First-principles data

formula	space group	system	method	result
MnFe4Ni11	Cm	(010) biaxial strain, ε = +2.4%	MACE-MPA-0 (machine-learned potential)	energy relative to the unstrained cell 8.202 meV/atom; mean in-plane stress, positive in tension 4.564 GPa
Ge2Si3	Imm2	-0.5% uniaxial strain along [001]	GGA-PBEsol	energy relative to the unstrained cell 0.193 meV/atom; uniaxial stress, positive in tension -0.551 GPa
BaSrHf2O6	P4/mmm	(001) biaxial strain, ε = +1.6%	PET-MAD-S 1.6 (machine-learned potential)	energy relative to the unstrained cell 8.407 meV/atom; mean in-plane stress, positive in tension 5.699 GPa
L12 scandium trialuminide	-	(001) biaxial strain, ε = +1.5%	PET-OMat-S (machine-learned potential)	energy relative to the unstrained cell 4.290 meV/atom; mean in-plane stress, positive in tension 2.585 GPa
CaF2-type nickel disilicide	-	-1% [110] uniaxial strain	PET-MAD-S 1.6 (machine-learned potential)	energy relative to the unstrained cell 0.956 meV/atom; uniaxial stress, positive in tension -2.344 GPa
Ti2TaW3	P3m1	+1.6% biaxial strain in the (0001) plane	EAM (force field)	energy relative to the unstrained cell 9.853 meV/atom; mean in-plane stress, positive in tension 5.758 GPa
boron nitride (BN)	Fmm2	(010) biaxial strain, ε = -1.2%	rev-vdW-DF2	energy relative to the unstrained cell 9.152 meV/atom; mean in-plane stress, positive in tension -13.73 GPa
inverse spinel magnesium gallium oxide	Imma	-0.8% [010] uniaxial strain	GGA-PBE	energy relative to the unstrained cell 0.528 meV/atom; uniaxial stress, positive in tension -2.002 GPa